Simulation summary

BPSe4 (space group I222); r2SCAN+rVV10; magnetic moment per atom: 0.00 μ_B/atom
Mg2Ti6Zn (space group I4/mmm); r2SCAN+rVV10 (remark: the magnetic order is undecided); magnetic moment per atom: 0.04 μ_B/atom
delafossite CuCoO2 (space group R-3m); r²SCAN; magnetic moment per atom: 0.00 μ_B/atom
LuTe3 (space group Cmcm); r²SCAN; magnetic moment per atom: 0.00 μ_B/atom
Zr3C2Cl2 (space group P6_3mc); r²SCAN; magnetic moment per atom: 0.00 μ_B/atom
Föppl-structure Li2O2; r²SCAN; magnetic moment per atom: 0.00 μ_B/atom
Ca5P8 (space group C2/m); r²SCAN; magnetic moment per atom: 0.00 μ_B/atom
AuScS2 (space group R-3m); r2SCANh; magnetic moment per atom: 0.00 μ_B/atom